HgNa$_{2}$F$_{6}$ (space group Pnnm, orthorhombic) / DFT-r2SCAN / electron effective mass m$_{n}$* (density of states) 27 mₑ / N$_{c}$ at room temperature 3.6e+21 cm⁻³ / energy separation to the next conduction band of the same spin 0.00 eV / spin splitting between the conduction band edges 4.21 eV / m$_{h}$ 41 mₑ / hole DOS mass m$_{dh}$ 22 mₑ